Simulation summary

gaseous Ti(C6H6NO)2(OiPr)2 (C6H6NO has SMILES Cc1cccc([O-])n1) (from the crystal with space group P21/c, 8 formula units per primitive cell) was studied in rev-vdW-DF2, where its magnitude of the molecular dipole equals 3.88 D, its mean distance between bonded titanium and oxygen atoms equals 1.914 Å and its mean distance between bonded titanium and nitrogen atoms equals 2.242 Å.
gaseous W((CH3)3CN)2(N(CH3)2)I was studied in ωB97X-D3(BJ), where its electric dipole magnitude equals 3.73 D.
gaseous C6H18Cl2NSbSi2 (SMILES C[Si](C)(C)[N]([Sb]([Cl])[Cl])[Si](C)(C)C) (from the solid, SG P32, 9 formula units in the primitive cell) was studied in rev-vdW-DF2, where its magnitude of the molecular dipole equals 3.77 D, its mean distance between bonded antimony and chlorine atoms equals 2.401 Å, its mean distance between bonded antimony and nitrogen atoms equals 2.036 Å, its mean distance between bonded silicon and nitrogen atoms equals 1.777 Å and its mean distance between bonded silicon and carbon atoms equals 1.881 Å.
gaseous Ru(HCOO)(CH3)(CO)2 was studied in ωB97X-D3(BJ), where its electric dipole magnitude equals 0.59 D.